Calculated properties

- tetragonal GaNbO4 [I-4m2, no. 119], (1 0 0) slab, 5.7-Å-thick slab: PBEsol electron affinity 4.57 eV
- In2O3, film, in (0001) orientation,, around 10 Å in thickness: PBE0@PBE electron affinity 4.58 eV
- cubic ordered Sn0.5Ge0.5 [F-43m, no. 216], (1 1 0) slab, H-terminated 11.0 Å slab: PBE electron affinity 4.19 eV
- zinc blende CdO, (1 1 0) slab, 10.7-Å-thick slab: LDA electron affinity 5.73 eV
- MoO3-II [P21/m], sheet, 1 layer: HSEsol electron affinity 6.76 eV; vs experiment: MoO3 (Pnma): electron affinity = 6.4 eV
- MgO, (1 1 0) slab, 10.5-Å-thick slab: PBEsol electron affinity 2.75 eV; vs experiment: MgO (rocksalt, Fm-3m): electron affinity = 0.85 eV (300 K)
- rhombohedral ordered Ge0.75Si0.25 [R3m, no. 160], (11-20) slab, H-terminated 6.0 Å slab: HSE06@PBE electron affinity 3.02 eV
- LaSbO4 [Pbcn], (100) surface, 8.1 Å film: PBE0@PBE electron affinity 3.43 eV
- Sn2CGe [R3m], (11-20) surface, 5.8 Å film: LDA electron affinity 4.41 eV
- rhombohedral ordered MgTe0.25Se0.75 [R3m, no. 160], (11-20) slab, 8.7-Å-thick slab: PBE electron affinity 3.49 eV
- tetragonal InTe [I4/mcm, no. 140], (1 0 1) slab, 11.0-Å-thick slab: PBE electron affinity 4.17 eV
- trigonal K2Pb2Si2O7 [P-3, no. 147], (10-10) slab, 5.0-Å-thick slab: PBEsol electron affinity 1.57 eV